Task: estimate the DFT (r2SCAN) result for Zr4Co3Rh [Pm].
Answer: mean Zr Bader volume 14.4 Å³, mean Co Bader volume 18.0 Å³ and mean Rh Bader volume 22.1 Å³

Q: What does DFT (r2SCAN) give for ScNbRh2 [P4/mmm]?
A: The mean Sc Bader volume is 9.8 Å³, the mean Nb Bader volume is 14.0 Å³ and the mean Rh Bader volume is 20.2 Å³.